DFT results

Formula & Symmetry & Case & Method & Theoretical E$_g$^dir [eV] & lab value \\
\hline
InAl$_3$AsSb$_3$ & Cm, No. 8 & at a pressure of 1 GPa & QSGW & 1.454 & - \\
hydrogen bromide phase III & - & at a pressure of 1 GPa & GW (G₀W₀@PBE) & 7.144 & - \\
YHfNO2 & I212121 & on the lattice of ScHfNO2 & r2SCAN & 3.566 & - \\
Sc2InYN4 & P4mm & - & MN12-SX & 1.542 & - \\
SrYAgTe$_3$ & Cmcm, No. 63 & keeping the BaYAgTe$_3$ lattice & TASK & 2.053 & - \\
h-BN-type magnesia & - & at a pressure of 8 GPa & HSE06 & 5.367 & MgO (Fm-3m) at ambient pressure: band gap 8.0 eV (probably optical gap) \\
Ca5SeS3Te & Cm & on the lattice of Sr5SeS3Te & rev-vdW-DF2 & 2.563 & - \\
Cs2LiSb & F-43m & - & evGW0@r2SCAN & 1.915 & - \\